polar Pca2₁ phase of HfO₂ with 6.25 cat.% Ce, (001) film at +2% biaxial strain, one quasi-random Hf30Ce2O64 cell, single domain, axis 1 the long one and 3 along the polarization as counted from fluorite by r2SCAN+rVV10 (remark: not checked against measurements) -> 33 component of the piezoelectric stress tensor e -2.13 C/m², 31 component of the piezoelectric stress tensor e -2.88 C/m², 32 component of the piezoelectric stress tensor e -1.81 C/m², 15 component of the piezoelectric stress tensor e -0.53 C/m², 24 component of the piezoelectric stress tensor e 0.44 C/m²
adsorbed platinum cluster of 4 atoms on clean TiN(100), lowest flat-lying form by r2SCAN+rVV10 -> minimum intra-cluster Pt-Pt bond length 2.54 Å, shortest distance to a surface N atom 2.07 Å, cluster net charge from Bader analysis -1.96 e, μ_spin(cluster), Hirshfeld 0.0 μB, binding energy of the cluster to the surface, relative to the free cluster in the same frozen geometry (positive if bound) 10.32 eV
oxygen vacancy near the a-Al₂O₃/a-InGaZnO₄ interface, 6.6 Å into the amorphous InGaZnO4 from interface 2, at a site bonded to 2 Ga + 1 In + 1 Zn by HSE06 (remark: one site in one model; the glass itself may hold the carrier; includes a wider rearrangement of the stack; not converged with the cell's size; a lower structure may be missing; this method missed its lab check) -> defect level (+2/0) above EV of a-InGaZnO₄ 2.50 eV, trap level (+2/0) below EC of a-InGaZnO₄ 0.12 eV, defect level (+2/0) above EV of a-Al₂O₃ 2.44 eV, trap level (+2/0) below EC of a-Al₂O₃ 3.00 eV
Ni₂Si (Pnma), Al substitutional on Ni, the 4c Ni site whose nearest neighbor is Si at 2.32 Å by PBEsol (remark: not checked against measurements) -> relative formation energy of Al (most stable site = 0) under extreme Ni-rich conditions, at which a native defect forms at no energy cost 2.45 eV, relative formation energy of Al (most stable site = 0) under extreme Si-rich conditions, at which a native defect forms at no energy cost 0.00 eV, ΔEf relative to the most stable Al site (midpoint chemical potentials) 0.82 eV
H interstitial in amorphous In-Ga-Zn-O (In:Ga:Zn = 2:1:2), 161-atom sample no. 5, Fermi level at the conduction band minimum, against ½H2 by r2SCAN (remark: a learned potential made the glass; the activation energy is too high, to judge by measurements) -> E_form,min + E_mig (long-range), charge +1 -0.08 eV
hydrogenated amorphous silicon (a-Si:H) containing 10% hydrogen (H₁₂Si₁₀₈ supercell), reaction Si-H + HF → Si-F + H2 of one molecule with one Si-H bond, at one 1.49 Å bond picked as typical, with the attacked Si bonded to 2 H and 2 Si, and the leaving H to 1 Si by rev-vdW-DF2 on r2SCAN+rVV10 geometries (remark: barely checked against measurements; a learned potential made the glass; probably about 0.2 eV too low, to judge by coupled cluster on molecules) -> ΔE‡ relative to the molecule's lowest minimum beside the bond 0.89 eV
single W adatom on Ni-substituted Mo(110) (Ni in 1/4 of the top layer) by r2SCAN+rVV10 (remark: the added element's arrangement is assumed) -> exchange-reaction energy with a surface atom -1.406 eV
3C-SiC, vanadium substitutional on Si by r2SCAN -> net atomic charge of V from Bader analysis, defect charge state +1 1.71 e
Cu (Fm3̄m), interstitial F atom by PBEsol (remark: not checked against measurements) -> ΔEf relative to the most stable F site 0.98 eV
4-atom W cluster on bare WC(0001), ending in W, lowest heaped or upright form by r2SCAN+rVV10 (remark: the program warned about an electronic state) -> minimum intra-cluster W-W bond length 2.40 Å, shortest distance to a surface W atom 2.60 Å, cluster net charge from Bader analysis -0.15 e, μ_spin(cluster), Hirshfeld 1.4 μB, binding energy of the cluster to the surface, relative to the free cluster in the same frozen geometry (positive if bound) 14.66 eV
oxygen vacancy in amorphous In–Ga–Zn–O (In:Ga:Zn = 2:1:1), 171-atom sample no. 5 by r2SCAN + transition-state theory (remark: a learned potential made the glass; not checked against measurements) -> log₁₀(D / cm² s⁻¹) at 100 °C for EF = E_CBM, including trapping at q = 0 -21.5, log₁₀(D / cm² s⁻¹) at 200 °C for EF = E_CBM, including trapping at q = 0 -17.4, log₁₀(D / cm² s⁻¹) at 300 °C for EF = E_CBM, including trapping at q = 0 -14.7, log₁₀(D / cm² s⁻¹) at 400 °C for EF = E_CBM, including trapping at q = 0 -12.8
the gas-phase dissociative electron attachment e⁻ + GeOBr2 → GeBr2 + O⁻ by r2SCAN-D4//ωB97X-D3(BJ) (remark: not checked against measurements) -> thermochemical onset at 0 K 2.03 eV
a-In–Ga–Zn–O with cation ratio In:Ga:Zn = 1:3:6, O atom (bonded to 1 In, 1 Ga and 1 Zn; 3.73 Å from the defect) at an O vacancy holding one H (charge -1; as H on metal; the missing O was bonded to 1 Ga and 2 Zn; nearest metals Ga at 1.5 Å, Zn at 1.7 Å, Zn at 1.8 Å, Zn at 2.7 Å and Ga at 3.3 Å) by r2SCAN (remark: not checked against measurements; a learned potential made the glass; metals trap two of the electrons, and in HSE06 such forms are almost never as stable as charge +1; without the cell's charged background, about 0.2 eV higher per unit of positive charge; with the core hole its sign may differ) -> initial-state O 1s core-level shift (CLS) from the mean O binding energy in the defect-free film -0.72 eV, initial-state chemical shift of the O 1s XPS binding energy from the same atom's defect-free value -0.29 eV
4-layer stack of InSe in AbbA CaaC BccB CbbC stacking, sites lettered from the bottom, anions in capitals by LDA (remark: not checked against measurements) -> vertical distance between the adjacent surface atomic planes of layers 1 and 2, counted from the bottom 2.866 Å, vertical distance between the adjacent surface atomic planes of layers 2 and 3, counted from the bottom 2.870 Å, vertical distance between the adjacent surface atomic planes of layers 3 and 4, counted from the bottom 2.951 Å
gaseous SnF4(CO), name: carbonyltetrafluorotin by binary-encounter-Bethe (BEB) theory on Hartree-Fock orbitals with an ωB97M-V threshold (remark: not checked against measurements; its ionization threshold is unsure) -> total EI cross section (200 eV) 7.96 Å², total EI cross section (500 eV) 5.27 Å², total EI cross section (1000 eV) 3.36 Å²
AlFI₃(a) → AlFI₂(a) + I(a) on the Al-terminated (110) face of Al₃Ti by r2SCAN+rVV10//rev-vdW-DF2 (remark: the same calculation in rev-vdW-DF2 missed its lab check) -> barrier height from the adsorbed reactant to the transition state 0.59 eV